We ran PBE0 on rock-salt LiCl (Fm-3m) (+2% biaxial strain in the (110) plane) and found that its computed VBM–CBM gap is 8.43 eV. As measured, unstrained LiCl (NaCl structure, Fm-3m) has a band gap of 9.5 eV (approximate value). When ordered InP0.25As0.5Sb0.25 (Cm, No. 8) (-2.25% (001) biaxial strain, out-of-plane dimension fixed) is calculated with revPBE+D3(BJ), the computed VBM–CBM gap is 0.00 eV.